DFT results

At the r2SCAN+rVV10 level, an F atom (bonded to Hf of the surface) of reacted CF2 (split into CF (on Hf and O) and F (on Hf)) on clean monoclinic HfO₂(1̄11) surface (adsorption density 0.76 nm⁻²) (remark: other products may be lower) shows a bond length between adsorbate F and surface Hf of 1.94 angstrom and a height above the topmost non-hydrogen atom of the adsorbate-free surface of 0.6 angstrom.